DFT results

| Formula | Symmetry | Method | Result |
|---|---|---|---|
| Ta2MoN5 | P321, #150 | r2SCAN | density 9.41 g/cm³; energy above competing phases 247 meV/atom; cohesive energy 6.45 eV/atom; states at Fermi level 0.31 per eV per atom |
| Mn2O2(SO4) | R3m, #160 | r²SCAN+U | density 3.19 g/cm³; energy above competing phases 169 meV/atom; states at Fermi level 0.09 per eV per atom |